{"formula": "titanium-doped o-Hf0.75Zr0.25O2 (Pbcn), dopant content 6.25% of cation sites", "case": "σ = 0, single SQS configuration, Hf23Zr7Ti2O64", "xc": "r2SCAN+rVV10", "Ti effective coordination number": 5.6, "average bond distance of Ti to its bonded neighbors [Å]": 1.967, "Hf effective coordination number": 5.8, "average bond distance of Hf to its bonded neighbors [Å]": 2.079, "Zr effective coordination number": 5.8, "average bond distance of Zr to its bonded neighbors [Å]": 2.095}
{"formula": "titanium-doped o-HfO2 (Pbcn), dopant content 6.25% of cation sites", "case": "coherent with the (001) plane of the polar phase at 0% biaxial strain, in its own most stable orientation, one SQS supercell (Hf30Ti2O64)", "xc": "r2SCAN+rVV10", "Ti effective coordination number": 5.7, "average bond distance of Ti to its bonded neighbors [Å]": 1.982, "Hf effective coordination number": 5.9, "average bond distance of Hf to its bonded neighbors [Å]": 2.091, "O effective coordination number": 2.9, "average bond distance of O to its bonded neighbors [Å]": 2.082}
{"formula": "a (001) superlattice of perovskite SrTiO3 and SrZrO3", "case": "1 and 3 cation planes in turn, stress-free, space group Pc", "xc": "r2SCAN+rVV10", "remark": "not checked against measurements", "effective coordination number (ECoN) of Ti": 4.8, "greatest distance of any Ti atom from its ideal site [Å]": 0.22, "average length of the bonds to zirconium [Å]": 2.088, "minimum first-shell bond length R_min of Zr [Å]": 2.062, "effective coordination number (ECoN) of Zr": 6, "greatest distance of any Zr atom from its ideal site [Å]": 0.10}